r2SCAN+rVV10 run on Ra5SrS6 [#12] finished: first-neighbor distance r(Sr–S) = 3.12 Å, first-neighbor distance r(Ra–S) = 3.24 Å
r2SCAN meta-GGA run on Ca2Ag2F7 [C2/m] finished: first-neighbor distance r(Ag–F) = 2.06 Å, first-neighbor distance r(Ca–F) = 2.22 Å
r2SCAN meta-GGA run on MgZrAgZn [F-43m] finished: first-neighbor distance r(Mg–Ag) = 2.87 Å, first-neighbor distance r(Mg–Zn) = 2.87 Å, first-neighbor distance r(Zr–Ag) = 2.87 Å
r2SCAN+rVV10 run on SrPdBi [#62] finished: first-neighbor distance r(Pd–Bi) = 2.81 Å, first-neighbor distance r(Sr–Pd) = 3.32 Å
r2SCAN+rVV10 run on RuBrCl3 [#12] finished: first-neighbor distance r(Ru–Cl) = 2.26 Å, first-neighbor distance r(Ru–Br) = 2.50 Å
r2SCAN meta-GGA run on Mo2Ru3Ga [P4/mmm] finished: first-neighbor distance r(Ru–Ga) = 2.59 Å, first-neighbor distance r(Mo–Ru) = 2.66 Å
r2SCAN meta-GGA run on Al6Am4PoO12 [#217] finished: first-neighbor distance r(Al–O) = 1.75 Å, first-neighbor distance r(Am–O) = 2.47 Å, first-neighbor distance r(Am–Po) = 3.30 Å
r2SCAN meta-GGA run on IrCuGa4 [#141] finished: first-neighbor distance r(Cu–Ga) = 2.51 Å, first-neighbor distance r(Ir–Ga) = 2.53 Å
r2SCAN meta-GGA run on Ca2SiS8O28 [#14] finished: first-neighbor distance r(S–O) = 1.42 Å, first-neighbor distance r(Si–O) = 1.77 Å, first-neighbor distance r(Ca–O) = 2.36 Å
r2SCAN meta-GGA run on Sc4CoNi2Zn [#166] finished: first-neighbor distance r(Sc–Co) = 2.69 Å, first-neighbor distance r(Sc–Ni) = 2.70 Å, first-neighbor distance r(Sc–Zn) = 2.80 Å
r2SCAN+rVV10 run on RbCuScSe3 [#11] finished: first-neighbor distance r(Cu–Se) = 2.40 Å, first-neighbor distance r(Sc–Se) = 2.68 Å, first-neighbor distance r(Rb–Se) = 3.39 Å
r2SCAN+rVV10 run on K2YUS4 [#10] finished: first-neighbor distance r(Y–S) = 2.77 Å, first-neighbor distance r(U–S) = 2.81 Å, first-neighbor distance r(K–S) = 3.15 Å
r2SCAN+U run on FeInO3 [#62] finished: first-neighbor distance r(Fe–O) = 1.99 Å, first-neighbor distance r(In–O) = 2.14 Å
r2SCAN meta-GGA run on Ti3PdO [#221] finished: first-neighbor distance r(Ti–O) = 2.04 Å, first-neighbor distance r(Ti–Pd) = 2.89 Å
r2SCAN meta-GGA run on Rh2MnSi [#123] finished: first-neighbor distance r(Rh–Mn) = 2.58 Å, first-neighbor distance r(Rh–Si) = 2.58 Å
r2SCAN meta-GGA run on Sr2Ir3PtGa4 [#115] finished: first-neighbor distance r(Ir–Ga) = 2.52 Å, first-neighbor distance r(Pt–Ga) = 2.52 Å, first-neighbor distance r(Sr–Ga) = 3.28 Å